First-principles data

Task: estimate the DFT-LDA result for a Co-for-Rh substitution in CaYRh₄Ge₄ in Cmmm (on 1 of 12 sublattice sites) (remark: doubtful: it includes the strain energy of another functional's geometry).
Answer: substitution energy 0.69 eV